Computed values

| Compound | Space group | System | Method | Remark | Specific surface energy [J/m²] |
|---|---|---|---|---|---|
| Y5Si6 | Cmmm | (101) surface | r2SCAN meta-GGA | - | 1.13 |
| Heusler InAu2Pr(111) | - | - | r2SCAN meta-GGA | perhaps lowered by a distortion | 0.98 |
| GaCo5Ti2B2(110) | P4/mbm | - | r2SCAN meta-GGA | - | 2.58 |
| defect chalcopyrite Ga2ZnTe4(100) | I-4 | - | r2SCAN+rVV10 | - | 0.55 |
| MgCu2SiTe4(101) | I-42m | - | r2SCAN+rVV10 | - | 0.54 |
| RhH2(331) | Fm-3m | - | r2SCAN meta-GGA | - | 0.98 |
| Nb2HfC3(001) | Immm | - | r2SCAN meta-GGA | - | 1.69 |
| AuGaTe | P21/c | (001) surface | r2SCAN meta-GGA | - | 0.27 |
| LaCuSe2 | P21/c | (001) surface | r2SCAN+rVV10 | - | 0.71 |
| HfSrNaSbO6(110) | F-43m | - | r2SCAN meta-GGA | - | 1.52 |
| GaBa2N(013) | Pnma | - | r2SCAN meta-GGA | - | 0.45 |
| SiSe(010) | Pmna | - | r2SCAN+rVV10 | - | 0.09 |
| Ni7Pt4 | P-1 | (1-20) surface | r2SCAN meta-GGA | - | 1.79 |
| CuBaP(10-11) | P6_3/mmc | - | r2SCAN meta-GGA | - | 0.69 |
| columbite-(Mn) (Nb2MnO6) | - | (010)-oriented surface | r2SCAN meta-GGA | - | 0.97 |
| IrInO4(110) | P2/c | - | r2SCAN meta-GGA | - | 1.05 |